DFT results

Formula, Case, Theory, Remark, Shortest adsorbate-surface Br(ads)···O(surf) contact (non-bonded) [Å], Largest change in Br-H bond length on adsorption [Å]
HBr/a-SiO2 (4.1 F nm⁻²), "non-dissociative adsorption, θ = 0.69 nm⁻²", r2SCAN+rVV10, "one small patch, and a learned potential made the glass; the surface is metastable, as it has a lower form", 3.19, 0.005